* wurtzite GaN, defect pair of a substitutional Li impurity at the Ga site and a substitutional Mn impurity at the Ga site (Li_Ga–Mn_Ga), charge 0, spin 1, about Cs symmetry, nucleus: Ga with 4 N at 1.93 to 2.02 Å, 3.19 Å from the atom with the most spin: HSE06 (remark: the isotropic part lacks core polarization) A_iso(⁶⁹Ga) 24.2 MHz, b(⁶⁹Ga) (axial hf term, A∥ = a + 2b) 1.28 MHz